monoclinic mercury(II) cyanamide in No. 14, +2.4% uniaxial strain along [001], other dimensions held by r²SCAN+rVV10 (remark: without LO-TO splitting) -> top zone-centre optical mode 2101 cm^-1